First-principles data

We ran HISS on H interstitial near the amorphous HfO2/amorphous In2O3 interface (3.2 Å into the amorphous In2O3 from interface 1, bonded to 1 O at charge +1, bonded to 1 In at charge -1) (remark: one site in one model; shallow levels aren't counted) and found that its q for E_VBM ≤ E_F ≤ E_CBM in a-In2O3 is 1 e.